compound & case & method & H···O distance to the nearest acceptor that the O–H bond points toward [angstrom] & O···O separation in the O–H···O contact with the nearest acceptor that the bond faces [angstrom] & O-H···O angle to the nearest acceptor that the O-H bond points toward [degrees] \\
\hline
baddeleyite-type hafnia & Ca-H pair ($\mathrm{Ca_{Hf}}$–$\mathrm{H_{i}}$), charge -1, C1 symmetry, atom: the defect's H, with 1 O, 1 Ca and 1 Hf as neighbours & r²SCAN & 1.74 & 2.64 & 148 \\